First-principles data

nitrided SiO2 on 4H-SiC(11-20), Si atom (bonded to 1 H at 1.79 Å and 3 C at 1.83 to 1.86 Å; bonded to the added H; 3.9 Å into the 4H-SiC from the interface) at interstitial H (charge +1; 3.3 Å into the 4H-SiC from the interface) in a stack | r2SCAN ΔSCF on HSE06 geometries (remark: atoms' shifts narrowly missed their lab check; one small model of the interface; the frozen core made Si's shifts 12% too large in test molecules) | Si 2p chemical shift relative to the same atom in the absence of the defect: 1.11 eV
SiO₂/Si(001) (biaxial strain: 1.5%, compressive), Si atom (bonded to 4 O at 1.60 to 1.62 Å; bonded to the added O; 0.3 Å into the Si from the interface) at interstitial O (charge 0; 0.1 Å into the Si from the interface) in a stack | r2SCAN ΔSCF on HSE06 geometries (remark: atoms' shifts narrowly missed their lab check; one small model of the interface; the frozen core made Si's shifts 12% too large in test molecules) | Si 2p chemical shift relative to the same atom in the absence of the defect: 0.97 eV
Si₃N₄/Al₀.₂₅Ga₀.₇₅N system (polar Al₀.₂₅Ga₀.₇₅N orientations), Si atom (bonded to 4 N at 1.71 to 1.78 Å; 3.4 Å from the defect's centre; 3.2 Å into the amorphous Si3N4 from the interface at the N face (000-1) of Al0.25Ga0.75N) at an N vacancy (charge +3; 4.0 Å into the amorphous Si3N4 from the interface at the N face (000-1) of Al0.25Ga0.75N) in a stack | r2SCAN ΔSCF on HSE06 geometries (remark: atoms' shifts narrowly missed their lab check; one small model of the interface; the frozen core made Si's shifts 12% too large in test molecules) | Si 2p core-electron binding energy shift (ΔCEBE), zeroed at the interior average of the amorphous Si₃N₄ film without the defect: 1.06 eV
Si₃N₄/GaN system (polar GaN orientations), Si atom (bonded to 4 N at 1.68 to 1.96 Å; 2.4 Å from the defect's centre; 4.9 Å into the amorphous Si3N4 from the interface at the Ga face (0001) of GaN) at an N vacancy (charge +3; 3.7 Å into the amorphous Si3N4 from the interface at the Ga face (0001) of GaN) in a stack | HSE06 ΔSCF (remark: atoms' shifts narrowly missed their lab check; one small model of the interface; includes a wider rearrangement of the stack; a bond of the stack has broken; a lower structure may be missing; the frozen core made Si's shifts 12% too large in test molecules) | Si 2p chemical shift relative to the same atom in the absence of the defect: 1.42 eV